Computed values

Within r²SCAN, a Rb2GeBr4(010) slab in P21/m (remark: may be polar) is found to have a surface energy of 0.38 J/m2.
a CuAlSi2N4(010) slab in Pc was studied in r²SCAN, where its surface energy equals 2.14 J/m2.
Within r2SCAN+rVV10, the (111) surface of TaVO4 in P21212 is found to have a surface energy of 1.48 J/m2.
Within r2SCAN+rVV10, the (112) facet of silver zinc gallium telluride AgZnGaTe3 in Cm is found to have a surface energy of 0.41 J/m2.
The (110) facet of hafnium oxide HfO2 in Pbcn was studied in r²SCAN, where its surface energy equals 1.56 J/m2.
The (112) surface of Ti2Co3Ni3 in Pmmm was studied in r²SCAN, where its surface energy equals 2.49 J/m2.
Within r²SCAN, the (001) facet of WRu2Ir intermetallic in Cmcm is found to have a surface energy of 2.87 J/m2.
The (111) facet of NbMn intermetallic in Pm-3m (non-spin-polarized) was studied in r²SCAN, where its surface energy equals 3.27 J/m2.
The (103) facet of RhIrCu2 intermetallic in P4mm was studied in r²SCAN, where its surface energy equals 2.09 J/m2.
The (0001) facet of tungsten nickel phosphide WNiP8 in P-31c (different surface termination, without spin polarization) was studied in r²SCAN, where its surface energy equals 1.05 J/m2.
The (102) surface of CsSnI3 in P4/mbm was studied in r2SCAN+rVV10, where its surface energy equals 0.21 J/m2.
The (102) facet of copper manganese selenide CuMnSe2 in I-42d was studied in r²SCAN, where its surface energy equals 0.48 J/m2.
Within r2SCAN+rVV10, the (331) surface of LiRuZnSb in F-43m is found to have a surface energy of 1.03 J/m2.
Within r²SCAN, the (10-2) surface of Mg4MnTaN6 in C2/m is found to have a surface energy of 0.87 J/m2.
Within r2SCAN+rVV10, the (130) facet of cesium silver hafnium telluride CsAgHfTe3 in Cmcm is found to have a surface energy of 0.36 J/m2.
Within r²SCAN, the (11-21) facet of titanium oxide Ti6O in P-31c is found to have a surface energy of 2.26 J/m2.
Within GGA-PBEsol, the (001) surface of SmFe2Si2 in I4/mmm (another cut, no spin) is found to have a surface energy of 1.86 J/m2.
The (21-31) surface of Zr2W3Re in R-3m was studied in r²SCAN, where its surface energy equals 3.23 J/m2.
The (230) surface of InAl3N4 in Pmn21 was studied in r²SCAN, where its surface energy equals 2.15 J/m2.
The (110) facet of LuSc2WRu4 intermetallic in Fd-3m was studied in r²SCAN, where its surface energy equals 2.29 J/m2.
The (116) facet of NbV3Re4 intermetallic in I4/mmm was studied in r²SCAN, where its surface energy equals 3.58 J/m2.
Within r²SCAN, the (0001) facet of lanthanum yttrium oxide LaYO3 in R-3 is found to have a surface energy of 0.85 J/m2.
a Na2Ba3Ca5B6N12(021) slab in P2/m was studied in r²SCAN, where its surface energy equals 1.05 J/m2.
a Li53N18H(0001) slab in P3m1 was studied in r²SCAN (remark: may be polar), where its surface energy equals 0.77 J/m2.
Within r²SCAN, the (001) surface of KMg2(BF4)F4 in C2/m is found to have a surface energy of 0.11 J/m2.
Within r²SCAN, the (001) surface of CdSc4Hf(AsO4)6 in C2 is found to have a surface energy of 1.91 J/m2.
The (11-1) facet of beryllium vanadium oxide BeV2O4 in P21/c was studied in r2SCAN+U, where its surface energy equals 1.81 J/m2.
a Na4ZnTeO6(021) slab in C2/m was studied in r²SCAN (remark: perhaps lowered by a distortion), where its surface energy equals 0.87 J/m2.
Within r2SCAN+D4, a GeSeS(11-1) slab in Pc (remark: perhaps lowered by a distortion) is found to have a surface energy of 0.41 J/m2.
The (102) surface of CdBeS2 in I-42d was studied in r²SCAN, where its surface energy equals 0.52 J/m2.
Within r²SCAN, the (10-11) facet of Ba2Mg2Pd3Ag12 intermetallic in R-3m is found to have a surface energy of 0.86 J/m2.
Within r²SCAN, the (30-1) surface of HgZn2Si3As6 in C2 is found to have a surface energy of 0.69 J/m2.